First-principles data

Crystal & Case & Method & Remark & Result \\
\hline
hydroxyl-covered hexagonal La$_{2}$O$_{3}$(0001) bearing 10.0 OH groups per square nanometer & surface O atom (bonded to H and 2 La, and to Al of the adsorbate; donating an H bond to O; 0.1 Å above the adsorbate-free surface's top heavy atom) beside the adsorbed product of the step O-AlMe(OiPr)* + H2O → O-Al(OH)(OiPr)* + CH4 (earlier: AlMe2(OiPr) monomer binds at O-H and loses Me as CH4), surface coverage 0.83 nm⁻² & r2SCAN on r2SCAN+rVV10 geometries & one of several forms of this termination; the surface is metastable, as it has a lower form; the product may have lower forms & initial-state Bader charge of O (no core hole) -1.49 e \\
am-Al$_{2}$O$_{3}$ with a surface F concentration of 7.2 at./nm² & surface O atom (bonded to 3 Al; 2.4 Å below the adsorbate-free surface's top heavy atom) beside intact adsorbed MgCp2, surface coverage 0.90 nm⁻² & r2SCAN on r2SCAN+rVV10 geometries & one small patch, and a learned potential made the glass; the surface is metastable, as it has a lower form; partly dissociated, with a bond stretched by over 18%; a bond of the surface opens & initial-state Bader charge of O (no core hole) -1.65 e; Q$_{Bader}$ of O (final state, incl. core-hole charge) -0.93 e \\
monoclinic HfO$_{2}$ & Ti$_\text{Hf}$–Sc$_\text{Hf}$ pair, q = -1 & r2SCAN & - & Bader atomic charge at a single O site (distance to defect centre: 4.0 Å) -1.36 e; Bader atomic charge at a single O site (distance to defect centre: 4.1 Å) -1.33 e \\